First-principles data

LiTaNCl (P-6m2) / PBEsol / density: 7.463 g/cm³ / mean distance to the nearest neighbour: 2.298 Å / lattice constant a: 3.021 Å / lattice constant c: 13.36 Å / mean distance from the Ta site to its 6 nearest neighbours: 2.366 Å
rock salt TmP / PBEsol (remark: not the ground state; without LO-TO splitting) / highest zone-center phonon frequency: 249 cm⁻¹
zircon-type ScPO4 (#141) / PBE (remark: doubtful) / hole mass (harmonic mean over directions): 2.465 m_e
CdSn2Se2Te (#5), C2 order with 50% unlike pairs / PBEsol / density: 6.617 g/cm³ / mean distance to the nearest neighbour: 2.903 Å / lattice constant a: 7.342 Å / lattice constant b: 12.60 Å / lattice constant c: 7.326 Å / β of the conventional cell: 109.7 °
MnCuZnAl (#99), +2.25% shear strain between [100] and [001] / PBE / mean distance to the nearest neighbour: 2.582 Å / shortest distance from Mn to its first shell of neighbours: 2.566 Å / longest distance from Mn to its first shell of neighbours: 2.763 Å
Pb2TiSnO6 (#123) / optB88-vdW / mean electron effective mass: 0.76 electron masses
LiGaSe2 (#122) / PBEsol / lowest optical phonon at the zone centre (negative if imaginary): 66.00 cm⁻¹ / mean electronic relative permittivity: 5.986 / long-wavelength refractive index (mean over directions): 2.446 / birefringence (extraordinary less ordinary index): 0.097
Ba2LaSbO6 (#148), -2% biaxial strain in the (0001) plane / PET-OMat-S (machine-learned potential) / energy relative to the unstrained cell: 7.671 meV/atom / mean in-plane stress, positive in tension: -3.663 GPa